DFT results

At the PET-OMat-S (machine-learned potential) level, ferroelectric LiTaO3 (R3c) (-1.6% uniaxial strain along [0001]) shows a strain energy of 1.778 meV per atom and an applied uniaxial stress (σ > 0 for tension) of -3.337 GPa.